freestanding (110)-oriented nonpolar Pbcn ZrO<sub>2</sub> thin film with a thickness of 4 cation layers, 3 adsorbed H<sub>2</sub>O per face per 39 Å² surface unit cell, indices based on a 5.0 × 5.6 × 5.2 Å unit cell | one-shot HSE06 on r2SCAN+rVV10 orbitals and geometries (remark: not checked against measurements; the Pbcn crystal isn't quite a minimum; it may have no barrier to the lower form; some molecules are loosely bound and turn easily; sensitive to the arrangement of H; only metastable; the k-mesh can miss a band edge) | electron affinity measured from the bulk E<sub>C</sub> to the mean of the two surface vacuum levels: 1.75 eV
a free-standing (110) film of 10 cation layers cut from monoclinic (P21/c) HfO2, bare | r2SCAN+rVV10 (remark: not checked against measurements; the k-mesh can miss a band edge) | electron affinity measured from the bulk E<sub>C</sub> to the mean of the two surface vacuum levels: 1.65 eV
unsupported (001) nanosheet comprising 6 cationic layers of antipolar Pbca-Hf<sub>0.5</sub>Zr<sub>0.5</sub>O<sub>2</sub>, indexed with a = 10.0 Å, b = 5.2 Å, c = 5.1 Å, alternating Hf/Zr planes, +3% in-plane biaxial strain, unpassivated | r2SCAN+rVV10 (remark: not checked against measurements; the k-mesh can miss a band edge) | electron affinity measured from the bulk E<sub>C</sub> to the mean of the two surface vacuum levels: 3.94 eV